DFT results

vdW-DF predicts that B2Te3 (space group R-3c) has a lowest optical phonon at the zone centre (negative if imaginary) of 26.90 cm⁻¹.
DFT-PBEsol gives a sheet of InS a lowest optical phonon at the zone centre (negative if imaginary) of 42.32 cm⁻¹.
DFT-PBE gives ScGaN2 (space group P3m1, #156) a lowest optical phonon at the zone centre (negative if imaginary) of 143.6 cm⁻¹, a mean electronic relative permittivity of 6.611, a long-wavelength refractive index (mean over directions) of 2.571 and a birefringence (extraordinary less ordinary index) of -0.051.
PET-OMat-S (machine-learned potential) predicts that LaB2 (space group I4/mmm, #139) (constrained to the LaC2 lattice) has a lowest optical phonon at the zone centre (negative if imaginary) of -78.64 cm⁻¹.
DFT-PBEsol predicts that Ba3GeS4 (space group Pm-3m) has a lowest optical phonon at the zone centre (negative if imaginary) of -214.1 cm⁻¹.
PBE+D4 gives tellurium-I (biaxially strained by +2% in the (0001) plane) a lowest optical phonon at the zone centre (negative if imaginary) of 82.47 cm⁻¹.
SCC-DFTB (tight binding) predicts that hcp silver (space group P63/mmc, #194) (-3% (0001) biaxial strain, out-of-plane dimension fixed) has a lowest optical phonon at the zone centre (negative if imaginary) of 37.25 cm⁻¹.
DFT (LDA) gives NaCsTe (space group P4/nmm, #129) a lowest optical phonon at the zone centre (negative if imaginary) of -67.02 cm⁻¹.
PET-MAD-S 1.6 (machine-learned potential) predicts that TaNb2C3 (space group Cm, #8) has a lowest optical phonon at the zone centre (negative if imaginary) of 123.0 cm⁻¹.
PET-OMAD-S (machine-learned potential) gives AlGaP2 (space group P-4m2, #115) a lowest optical phonon at the zone centre (negative if imaginary) of 113.6 cm⁻¹.
DFT-PBEsol predicts that NiAs-type nickel selenide (under 5 GPa) has a lowest optical phonon at the zone centre (negative if imaginary) of 110.2 cm⁻¹.
PET-OMAD-S (machine-learned potential) gives Zr3Nb3CN5 (space group Cm) a lowest optical phonon at the zone centre (negative if imaginary) of 159.9 cm⁻¹.
RPBE gives fluorite-type cobalt disilicide (biaxially strained by -2% in the (001) plane) a lowest optical phonon at the zone centre (negative if imaginary) of 311.9 cm⁻¹.
CHGNet 0.3.0 (machine-learned potential) gives an ultrathin sheet of MoReS4 (biaxially strained in plane by +0.8%) a lowest optical phonon at the zone centre (negative if imaginary) of 121.0 cm⁻¹.
MACE-MPA-0 (machine-learned potential) predicts that In2CN (space group R-3m, #166) has a lowest optical phonon at the zone centre (negative if imaginary) of 45.55 cm⁻¹.
PET-OMAD-S (machine-learned potential) gives Au2Nb3S6Te (space group P-62m, #189) a lowest optical phonon at the zone centre (negative if imaginary) of -32.40 cm⁻¹.